Experiment gives Tm (P63/mmc) an ordered moment of 7 μB (hexagonal, for Tm, neutron diffraction). revPBE gives hcp thulium (remark: 4f moments left out) a spin moment at the Tm site of 0.00 μ_B.